Calculated properties

crystal & space group & theory & result \\
\hline
triclinic C$_{16}$H$_{22}$CuN$_{4}$O$_{10}$ & No. 2 & r2SCAN+rVV10 shifted to the HSE06 gap & direct optical absorption onset E$_{onset}$ at 1 μm⁻¹ 4.02 eV; theoretical absorption onset energy minus bandgap 0.12 eV; direct optical absorption onset E$_{onset}$ at 10 μm⁻¹ 5.03 eV; optical absorption coefficient for vertical transitions at a wavelength of 589 nm 0.00 per μm; maximum theoretical PV efficiency for a 0.5-micrometer-thick absorber (direct absorption only) 0.0 % \\
rhombohedral CeO$_{6}$TaV$_{2}$ & No. 146 & r2SCAN+U & conduction-band density-of-states effective mass 7.9 m₀; electron effective density of states (Nc) at room temperature 5.6e+20 per cm³; ΔE to next CB (same spin) 0.12 eV; ΔE from CBM to opposite-spin CBM 0.11 eV; density of states effective mass of holes 30 m₀; effective density of states at the valence band edge at room temperature 4.1e+21 per cm³ \\
orthorhombic Ag$_{5}$Ba$_{6}$Sn & No. 71 & r²SCAN & formation energy from the elements -0.3 eV per atom \\
CaWO4 & I41/a & GW (G₀W₀@r2SCAN) & theoretical E$_{g}$ (direct) 6.57 eV; quasiparticle weight at the valence band maximum 0.77; Z(CBM) 0.81; theoretical fundamental gap including spin–orbit effects 6.53 eV; theoretical min. direct gap (incl. SOC) 6.53 eV \\